Compound	Symmetry	Theory	Result
β-AlLi<sub>5</sub>O<sub>4</sub>	-	DFT (PBEsol)	magnetic moment per atom 0.00 μB per atom
Be<sub>8</sub>Cu<sub>4</sub>Pd<sub>3</sub>	I4/mmm, tetragonal	DFT (r2SCAN)	ρ 7.03 g/cm^3; formation energy with respect to competing phases 41 meV per atom; atomisation energy per atom 4.15 eV/atom; DOS at E<sub>F</sub> 0.31 per eV per atom
Pd<sub>2</sub>RbF<sub>5</sub>	Imma, orthorhombic	r2SCAN+rVV10	magnetic moment per atom 0.00 μB per atom
CsCl-type MgDy	-	DFT (PBE)	ρ 5.71 g/cm^3; formation energy with respect to competing phases -13 meV per atom; DOS at E<sub>F</sub> 1.39 per eV per atom
PdHgS<sub>2</sub>	C2/m, monoclinic	DD-r2SCANH with spin-orbit coupling	energy by which the lowest direct gap exceeds the band gap with the DD-r2SCANH functional 0.59 eV
NbO<sub>2</sub>Cl	Cmcm, orthorhombic	r2SCAN+rVV10	ρ 4.22 g/cm^3; atomisation energy per atom 5.96 eV/atom
TaMn2Pt3Sb3	Imm2	DFT (r2SCAN)	magnetic moment per atom 0.00 μB per atom
NiHgRb<sub>2</sub>Cl<sub>6</sub>	Fm-3m, cubic	r2SCAN+rVV10	ρ 4.22 g/cm^3; atomisation energy per atom 3.04 eV/atom
Ba3Co3O8	P-3m1	hybrid DFT (HSE06)	E<sub>g</sub> (HSE06) 2.27 eV
Th2Sb	I4/mcm	DFT (r2SCAN)	compression modulus 79 GPa
OsFeU<sub>2</sub>	P2<sub>1</sub>3, cubic	DFT (r2SCAN)	site magnetic moment (max.) 2.40 μB; magnetization 0.03 T; absolute value of the spin polarization at E<sub>F</sub> 18 %
InAuPdGd	P4/nmm, tetragonal	DFT (r2SCAN)	volume per atom 20.5 Å³/atom
Li3V3O8	R-3m	r2SCAN+U	magnetic moment per atom 0.14 μB per atom
Zn<sub>3</sub>Mg<sub>2</sub>CaP<sub>4</sub>	P-3m1, trigonal	r2SCANh	calculated E<sub>g</sub> (direct) 2.31 eV; ρ 3.62 g/cm^3
PaCl<sub>4</sub>	I4<sub>1</sub>/amd, tetragonal	DFT (r2SCAN)	magnetic moment per atom 0.00 μB per atom
CuLi<sub>5</sub>Se<sub>3</sub>	P3m1, trigonal	r2SCANh	volume per atom 17.2 Å³/atom